NbSiSb (space group P4/nmm) by DFT-r2SCAN → density of states at the Fermi energy including spin-orbit interaction 0.15 per eV per atom
La4ScTe7 (space group Cm) by r2SCAN+rVV10 → density of states at the Fermi energy including spin-orbit interaction 0.19 per eV per atom
PtAu2Zn6 (space group Fmmm) by DFT-r2SCAN → density of states at the Fermi energy including spin-orbit interaction 0.24 per eV per atom
CaHfZn17 (space group R3m) by DFT-r2SCAN → density of states at the Fermi energy including spin-orbit interaction 0.23 per eV per atom, cohesive energy Ec including the spin-orbit interaction 1.91 eV per atom
HfZr2Rh (space group P4/mmm) by DFT-r2SCAN → density of states at the Fermi energy including spin-orbit interaction 1.02 per eV per atom, cohesive energy Ec including the spin-orbit interaction 6.03 eV per atom
K2PaUTe4 (space group P2/m) by r2SCAN+rVV10 → density of states at the Fermi energy including spin-orbit interaction 0.39 per eV per atom
TaFe4Ir (space group F-43m) by DFT-r2SCAN → density of states at the Fermi energy including spin-orbit interaction 1.03 per eV per atom, cohesive energy Ec including the spin-orbit interaction 5.55 eV per atom
Mg2VAu8 (space group C2/m) by DFT-r2SCAN → density of states at the Fermi energy including spin-orbit interaction 0.34 per eV per atom